Crystal & System & Theory & Remark & ¹⁷O NMR quadrupolar coupling parameter C_Q [MHz] \\
\hline
amorphous Ga-Zn mixed oxide with a molar Ga-to-Zn ratio of 1:5 & O atom (bonded to 4 Zn; 3.14 Å from the defect) at an O vacancy holding two H (charge 0; as two H on metals; the missing O was bonded to 1 Ga and 3 Zn; nearest metals Ga at 1.8 Å, Zn at 2.0 Å, Zn at 2.7 Å, Zn at 2.8 Å and Zn at 3.1 Å) & HSE06 on r2SCAN geometries & such values missed their lab check; a learned potential made the glass & 1.48 \\